Y2Sc3Cu5Ge5 in R3m
functional: DFT (r2SCAN)
E_form: -0.7 eV atom⁻¹

ordered ZrSe0.5S1.5 in P-3m1
functional: r²SCAN+rVV10
E_form: -1.7 eV atom⁻¹